Task: estimate the PBEsol ΔSCF on r²SCAN+rVV10 geometries result for a surface Al atom (bonded to 5 O; 1.4 Å below the adsorbate-free surface's top heavy atom) beside intact adsorbed NbCl5 on hydroxylated α-Al2O3(0001), with 15.3 bridging OH per nm² (coverage 0.73 per nm²) (remark: its lab check passed, but had no case like this; a bond of the surface opens).
Answer: EB(Al 2p3/2) − EB(substrate Al 2p3/2) 0.44 eV